Computed values

indium zinc oxide (amorphous, 1 In per 5 Zn), O atom (bonded to 2 In and 3 Zn; to 1 In and 3 Zn without the defect; 2.94 Å from the defect) at an O vacancy (charge 0; the missing O was bonded to 3 In; nearest metals In at 1.8 Å, In at 1.9 Å, In at 2.3 Å, Zn at 3.1 Å and Zn at 3.2 Å) / r²SCAN (remark: not checked against measurements; a learned potential made the glass; with the core hole its sign may differ) / initial-state O 1s binding-energy shift (relative to its element's mean in the defect-free film) 0.09 eV / initial-state O 1s binding-energy shift (relative to the same atom without the defect) 0.15 eV
the gas-phase dissociative electron attachment e⁻ + CHCl=CHCl → CHClCCl⁻ (as loosely held pieces) + H, parent molecule: (Z)-1,2-dichloroethylene / PBE0-D3(BJ)//ωB97X-D3(BJ) (remark: not checked against measurements) / thermochemical threshold energy at 0 K 1.84 eV
amorphous In-Ga-Zn oxide (In:Ga:Zn = 1:1:2), O atom (bonded to 1 In, 1 Ga and 2 Zn; to 1 In, 1 Ga and 1 Zn without the defect; 2.98 Å from the defect) at interstitial H (charge -1; as H on metal; nearest metals Ga at 1.6 Å, Zn at 2.1 Å, Zn at 3.0 Å, In at 3.2 Å and Zn at 3.3 Å) / r²SCAN (remark: such values missed their lab check; a learned potential made the glass; usually not the lowest form at this charge; includes a lasting rearrangement of the glass) / quadrupole coupling C_Q of ¹⁷O -3.67 MHz / field-gradient asymmetry η 0.30
bare α-Al2O3(0001), C atom (in C6H18N3Zr; bonded to 3 H and N; C-N 1.45 Å) of reacted ZrCp(NMe2)3 (split into C6H18N3Zr (on Al and O) and C5H5 (on Al)), coverage 0.73 per nm² / r2SCAN on r2SCAN+rVV10 geometries (remark: other products may be lower) / Bader charge of C (ground state) 0.35 e / Bader charge of C (with the core hole, counting its charge) -0.74 e / adsorbate's gain of Bader electrons with the core hole (which overstates the charge transfer) 0.14
dissociative electron ionisation of an isolated AlCl2(OH) molecule into AlCl(OH)⁺, atomic chlorine and 2 outgoing electrons / PBE0-D3(BJ)//ωB97X-D3(BJ) (remark: not checked against measurements) / thermochemical threshold energy at 0 K 12.56 eV
reduced-density amorphous InGaZnO4 (ρ = 5.53 g cm⁻³), O atom (bonded to 3 In and 1 Ga; 2.72 Å from the defect) at an O vacancy (charge +2; the missing O was bonded to 2 Ga and 3 Zn; nearest metals Zn at 2.1 Å, Ga at 2.2 Å, Zn at 2.4 Å, Zn at 2.4 Å and Ga at 2.8 Å) / r²SCAN (remark: not checked against measurements; a learned potential made the glass; includes a lasting rearrangement of the glass; without the cell's charged background, about 0.2 eV higher per unit of positive charge; with the core hole its sign may differ) / initial-state O 1s binding-energy shift (relative to its element's mean in the defect-free film) 0.12 eV / initial-state O 1s binding-energy shift (relative to the same atom without the defect) -0.51 eV
Ru2B3 (space group P63/mmc, No. 194) / r2SCAN+SOC (remark: not checked against measurements) / squared Drude plasma energy (along a) 26.7 eV² / squared Drude plasma energy (along c) 18.1 eV²
an isolated pair of neutral Cl and Au atoms, lowest electronic state found, classical scattering by the repulsive part of the potential, by centre-of-mass energy / scalar-relativistic CCSD(T) (remark: not checked against measurements) / momentum-transfer cross section (at 100 eV) 4.16 Å² / momentum-transfer cross section (at 300 eV) 2.64 Å²
Ga–As oxidation by H2O2(aq) in GaAs modeled as the Ga(OH)2(H2O)-AsH2 cluster, 1 further explicit water, etchant at 1 mol/L, multistep oxidation / ωB97M-V/C-PCM//B3LYP-D4 (remark: this method missed its lab check; no saddle was found, so a constrained structure stands in for it; includes the metal's uptake of water; the metal may hold too few waters) / Gibbs energy of the second transition state relative to the separated reactants (Ga-As breaks, 25 °C) -211.8 kJ/mol
polar orthorhombic (Pca21) HfO2 with Nd on 12.5% of the cation sites and compensating vacancies on 3.12% of the O sites, 0 GPa, Hf28Nd4O62 quasirandom supercell, single configuration / LDA (remark: the polar phase is strongly distorted) / mean static permittivity (at fixed strain) 24.2 / static permittivity along the long axis a (at fixed strain) 21.1 / static permittivity along b (at fixed strain) 25.7 / static permittivity along the polar axis c (at fixed strain) 25.7
aqueous [Ni(NO3)3(H2O)3]⁻, octahedral, triplet, ligand bound by 3 O; ligand, in any protonation state: nitrate / B3LYP-D4/C-PCM with no outer waters / O-H bond length of the most positive H 0.971 Å / zero-point energy 325.1 kJ/mol / coordination number of Ni 6
bare Mo(110), reaction MoCl5 → MoCl4* + Cl* at a full inhibitor layer of benzenethiol (bound by PhSH → C6H5* + S* + ½ H2; 2.0 per nm²), 1.54 nm² cell, gas at 10 Pa / transition-state theory on rev-vdW-DF2//r2SCAN+rVV10 (remark: not checked against measurements; an upper limit; the inhibitors move aside, over an unknown barrier; with estimated vibrations) / log10 of the reaction probability per collision (400 °C) 0.0
surface reaction SiCl2F2* → SiClF2* + Cl* on the Ni-terminated δ-Ni2Si(100) surface (axes b < a < c) / optB88-vdW//rev-vdW-DF2 (remark: the same calculation in rev-vdW-DF2 missed its lab check) / activation barrier from the adsorbed reactant 0.31 eV / energy of the transition state relative to the gas-phase reactant -0.48 eV
dissociation of adsorbed SiF into adsorbed F and Si on Ir(111) / optB88-vdW//rev-vdW-DF2 (remark: the same calculation in rev-vdW-DF2 missed its lab check) / activation barrier from the adsorbed reactant 2.01 eV
C4H4NO2⁻ dissolved in water, singlet; ligand, in any protonation state: succinimidate / B3LYP-D4/C-PCM with no outer waters / zero-point energy 205.7 kJ/mol
(0001)-oriented wurtzite Ga0.67Sc0.33N between short-circuited nitrogen-terminated TaN(111) electrodes, 8-cation-layer film, minority cations ordered in zigzag chains, NaCl-type TaN electrodes strained to the film's lattice, monodomain, sharp interfaces / PBEsol on r2SCAN+rVV10 geometries (remark: the same calculation in r2SCAN+rVV10 missed its lab check; the electrode is strained by up to 6.5%; an electrode reconstructed; includes any change in the interface's bonding) / change in the electron barrier on polarization switching (pointing away from the electrode minus toward it) 0.32 eV
formation of RuO2(OHCH2O)(OH) from RuO4 and CH3OH via gas-phase addition / PBE0-D3(BJ)//ωB97X-D3(BJ) (remark: not checked against measurements; spin-contaminated) / activation enthalpy at 298 K (from separated reactants, singlet path) 53.9 kJ/mol
(0001) plane of graphite, one impact of a neutral 36 eV Ar atom, incident along the normal, on a line that passes 0.70 Å from C at the top and 0.72 Å from C at the top, slab at 0 K, at the moment of the greatest force on the projectile / r²SCAN (remark: not checked against measurements; one trajectory, not a mean) / potential energy (relative to the slab at rest and the projectile far away) 16.78 eV
gas-phase reaction InCpCl2 → InCpCl + Cl / ωB97M(2)//PBE0-D3(BJ) (remark: not checked against measurements) / bond dissociation enthalpy at 298 K 362.9 kJ/mol
α-cristobalite SiO2(101) slab terminated with chlorine at 4.9 atoms/nm², reaction BuSH → SBu* + H* (by S-H scission, opening one of the surface's Si-O bonds; BuSH = butanethiol), lateral cell area 1.63 nm², under 10 Pa of gas / transition-state theory on rev-vdW-DF2//r2SCAN+rVV10 (remark: this method missed its lab check on sticking probabilities; a lower path may exist; the product can fall back, so it assumes a further step that takes 1 s; with estimated vibrations) / log10 of the net rate per site in s⁻¹, ignoring competing reactions (150 °C) -26.7 / log10 of the net rate per site in s⁻¹, ignoring competing reactions (250 °C) -24.4 / log10 of the net rate per site in s⁻¹, ignoring competing reactions (350 °C) -22.7 / log10 of the net rate per site in s⁻¹, ignoring competing reactions (450 °C) -21.6
ZrSi (space group Cmcm, No. 63), jump of one host Si atom into a neighboring Si vacancy, d = 3.76 Å, Δ(x, y, z) = (0, 0, -1) in fractional coordinates / GGA-PBEsol (remark: not checked against measurements) / energy barrier 4.77 eV
reaction Ta(N(CH3)2)2* + H* → Ta(N(CH3)2)* + HN(CH3)2* on Al-terminated Al3Ta(110) / rev-vdW-DF2 (remark: this method puts whole depositions too far uphill) / reaction energy (each species adsorbed separately) 0.39 eV
unpassivated germanium (100) in the p(2×2) tilted-dimer structure, Xe atom (no bond to the surface) of reacted XeF2 (split into Xe (with no bond to the surface) and 2 × F (on Ge)), at a coverage of 0.78/nm² / HSE06 ΔSCF on r2SCAN+rVV10 geometries (remark: its lab check passed, but had no case like this; other products may be lower) / core-level Xe 3d5/2 binding energy (from the vacuum level of the adsorbate-free surface, calibrated to one measured line) 675.17 eV
amorphous-phase HfO2, θ(F) = 6.7 nm⁻², reaction Hf* + F* + Al(CH3)3(g) → Hf(CH3)* + AlF(CH3)2(g) at a top Hf atom (originally bonded to 5 F and 1 O), periodic surface cell, 1.19 nm² in area / ωB97M-V//r2SCAN+rVV10 (remark: not checked against measurements; one patch of a glass that a learned potential made; the surface is metastable, as it has a lower form) / reaction energy of the ligand's uptake 0.15 eV
threefold-coordinated As with a dangling bond (bonded to one Al, one Ga and one In) near the interface of Al₂O₃ on As-terminated (001) In₀.₅Ga₀.₅As, 1.1 Å into the In0.5Ga0.5As from interface 1, the upper As-terminated (001) face of In0.5Ga0.5As against Al2O3, total charge -1, reaction: As-H + H in a bond of the channel → bare As + H2 / HISS + transition-state theory with a kT/h prefactor (remark: one path at one site in one model; the bonds that change differ from those named; the H2 is bound to the site; not checked against measurements) / log10 of the zero-point-corrected forward rate per second (at 125 °C) -2.9 / log10 of the zero-point-corrected forward rate per second (at 400 °C) 3.8
gaseous GaCl(OEt), name: chloro(ethoxo)gallium / ωB97M-V//ωB97X-D3(BJ) (remark: not checked against measurements) / vertical ionization energy 8.71 eV / adiabatic ionization energy 7.53 eV / vertical electron affinity 1.99 eV / adiabatic electron affinity 2.76 eV / anion vertical detachment energy 3.36 eV
gas-phase dissociative electron attachment e⁻ + MoO2Et → Mo(O)Et + O⁻ / B2GP-PLYP-D3(BJ)//ωB97X-D3(BJ) (remark: not checked against measurements) / thermochemical threshold energy at 0 K 5.66 eV
Li2Pt (space group P6/mmm, No. 191), cell and coordinates from the r²SCAN meta-GGA / HSE (remark: the lattice has imaginary phonons at 295 K in one or more functionals) / ballistic conductance per area (across the (0001) plane) 0.862 ×10¹⁵ S/m² / ballistic conductance per area (across the (10-10) plane) 0.336 ×10¹⁵ S/m² / ballistic conductance per area (across the (11-20) plane) 0.326 ×10¹⁵ S/m² / ballistic conductance per area (across the (10-11) plane) 0.723 ×10¹⁵ S/m²
vapor-phase elimination of atomic Br from SeBr4 to give SeBr3 / PBE0-D3(BJ)//ωB97X-D3(BJ) (remark: not checked against measurements) / bond dissociation energy at 0 K 1.26 eV
pristine Ru(0001), reaction HfCp(NMe2)3 → C11H22HfN3* + H* (by C-H scission; HfCp(NMe2)3 = (cyclopentadienyl)tris(dimethylamido)hafnium) at a full inhibitor layer of HCOOH (bound by HCOOH → CHO2* + ½ H2; 7.6 per nm²), less one molecule per cell,, lateral cell area 1.57 nm², under 10 Pa of gas / transition-state theory on r2SCAN+rVV10 (remark: not checked against measurements; an unconfirmed saddle; the inhibitors move aside, over an unknown barrier; with estimated vibrations) / Arrhenius activation energy of the reaction from the adsorbed state (250 °C) 0.78 eV / log10 of the prefactor of the reaction from the adsorbed state in s⁻¹ (250 °C) 8.4 / log10 of the rate constant of the reaction from the adsorbed state in s⁻¹ (250 °C) 0.9 / log10 of the reaction probability per collision (250 °C) -8.9
F atom transfer from adsorbed SiHF to the Si-terminated (112) surface of tetragonal MoSi2, leaving SiH* / harmonic transition-state theory on RPBE//rev-vdW-DF2 (remark: the surface itself rearranges) / log10 of the forward rate constant in s⁻¹ (200 °C) 6.1 / log10 of the forward rate constant in s⁻¹ (300 °C) 7.2 / log10 of the forward rate constant in s⁻¹ (400 °C) 8.0 / log10 of the backward rate constant in s⁻¹ (300 °C, per site at unit coverages) 3.8
gas-phase dissociative electron attachment e⁻ + GeH2Et → GeH2 + C2H5⁻ / r2SCAN-D4//ωB97X-D3(BJ) (remark: not checked against measurements) / thermochemical threshold energy at 0 K 2.45 eV